First-principles data

With r2SCAN meta-GGA, we obtain for Ba2MgH6 in P-3m1 an average on-site force constant of Ba of 82 N/m, an average on-site force constant of Mg of 121 N/m and an average on-site force constant of H of 43 N/m.
With r2SCAN meta-GGA, we obtain for tetragonal Zn₃P₂S₈ in #118 an average on-site force constant of Zn of 104 N/m, an average on-site force constant of P of 369 N/m and an average on-site force constant of S of 166 N/m.
Calculations on rhombohedral CuGaTeSe in #160 with r2SCAN+rVV10 yield an average on-site force constant of Cu of 93 N/m, an average on-site force constant of Ga of 100 N/m, an average on-site force constant of Te of 156 N/m and an average on-site force constant of Se of 95 N/m.
With r2SCAN+rVV10, we obtain for monoclinic VOF₃ (vanadium(V) oxyfluoride) in #14 an average on-site force constant of V of 764 N/m, an average on-site force constant of O of 346 N/m and an average on-site force constant of F of 172 N/m.
With r2SCAN+rVV10, we obtain for rhombohedral NaCeSe₂ in #166 an average on-site force constant of Na of 27 N/m, an average on-site force constant of Ce of 122 N/m and an average on-site force constant of Se of 78 N/m.
Calculations on orthorhombic ZnSeO₄ (zinc selenate) in #63 with r2SCAN meta-GGA yield an average on-site force constant of Zn of 128 N/m, an average on-site force constant of Se of 923 N/m and an average on-site force constant of O of 265 N/m.
Calculations on LaMgSn2 in I-42m with r2SCAN meta-GGA yield an average on-site force constant of La of 98 N/m, an average on-site force constant of Mg of 40 N/m and an average on-site force constant of Sn of 75 N/m.
Calculations on rhombohedral Sr₆ScAl(BO₃)₆ in #148 with r2SCAN meta-GGA yield an average on-site force constant of Sr of 123 N/m, an average on-site force constant of Sc of 243 N/m, an average on-site force constant of Al of 306 N/m, an average on-site force constant of B of 620 N/m and an average on-site force constant of O of 311 N/m.